compound  symmetry  system  method  calculated band-gap energy [eV]
SrFe2S6  P-31m  -  PBEsol+DMFT  0.00
tetragonal Hg2CdSTe2  No. 119  -  HSE12  0.80
orthorhombic Ag2PdO2  No. 71  (010) biaxial strain, ε = -2%  WC  0.00
hexagonal NaPuCO5  No. 194  (11-20) biaxial strain, ε = +3.6%  HSE  4.36